Computed values

| compound | space group | case | method | remark | result |
|---|---|---|---|---|---|
| wurtzite AlP | P63mc | (21-30) surface | r2SCAN+rVV10 | - | surface energy γ 1.1 J/m2 |
| Sm3Hf(HO2)(SeO4)4(OH)4·3H2O | P1 | - | HSE | 4f levels left out | calculated smallest direct gap 4.91 eV; calculated electronic band gap Eg with SOC included 4.80 eV |